First-principles data

Ti-Ta-W compound TiTa₄W₅ [P4/mmm] / r2SCAN+SOC (remark: doubtful: it includes the strain energy of another functional's geometry) / energy of formation: -0.04 eV per atom
In₄SeS [Pm] / SOGGA (remark: doubtful: it includes the strain energy of another functional's geometry) / energy of mixing from In2Se and In2S in the Cmcm structure: 5.582 meV/atom
Ir-Cu-Al compound IrCuAl₂ [Cmme] / DFT (r2SCAN) / density of states within about 0.4 eV of the Fermi level: 0.085 states/eV per atom
Y6VO12 [R-3], neutral Li interstitial, 38-atom cell / r2SCAN+rVV10 / density of states within about 0.4 eV of the Fermi level: 0.384 states/eV per atom / spin polarisation near the Fermi level: -20.28 % / net spin moment of the cell: 0.994 μB / largest spin moment on one atom: 0.112 μB
Sc₂SbS [Pnma], (001) face, 13.1 Å film / SCAN+rVV10 / work function: 2.58 eV
BaGaAlTe4 [P4/nbm], (100) surface, 16.8 Å film / hybrid DFT (HSE06) / ionization potential: 5.95 eV
Pt₂SSe₃, point defect Vac_Pt⁰ (next to 2 S and 4 Se) in a sheet, 24-atom cell / MS2 / ionization potential: 5.44 eV
FeNiAs (iron nickel arsenide) [P31m], point defect Vac_As⁰ (next to 6 Fe and 3 Ni), 27-atom cell / BEEF-vdW (remark: not the ground state) / density of states within about 0.4 eV of the Fermi level: 0.814 states/eV per atom / spin polarisation near the Fermi level: -36.16 % / net spin moment of the cell: 23.3 μB / largest spin moment on one atom: 2.699 μB